DFT results

Al₅W (space group P6₃22), 0.2 at.% W-rich by r²SCAN + dilute-defect thermodynamics (remark: this method missed its lab check on diffusion in compounds; a lower path may exist) → Arrhenius activation energy of D_c for the W antisite-vacancy pair at 300 °C, including defect formation and migration 3.24 eV